Crystal, Space group, Case, Functional, Remark, [E(slab + n Cl) − E(slab) − (n/2) E(Cl2)]/n without ZPE [eV]
Pt, Fm-3m, "free-standing 0.68 nm thick (111) film, 3 atomic layers, with 7.5 Cl atoms/nm² adsorbed in an ordered layer on the top face", RPBE on rescaled PBEsol geometries, not checked against measurements; the adsorbed atoms are so close that they probably repel and overlap, -0.57
molybdenum disilicide (MoSi2), I4/mmm, "suspended (101)-oriented film, 1.19 nm in thickness,, 12 atomic layers, both faces Si-terminated and cut 0.99 Å above the next Mo layer, with 7.4 Cl atoms/nm² adsorbed in an ordered layer on the top face", PBEsol on rescaled r2SCAN geometries, not checked against measurements; the adsorbed atoms are so close that they probably repel and overlap, -2.36
tantalum phosphide (TaP), I41md, "suspended (001)-oriented film, 0.57 nm in thickness,, 4 atomic layers, unlike faces with the top one Ta-terminated, with 9 Cl atoms/nm² adsorbed in an ordered layer on the top face", RPBE on rescaled r2SCAN geometries, not checked against measurements, -3.09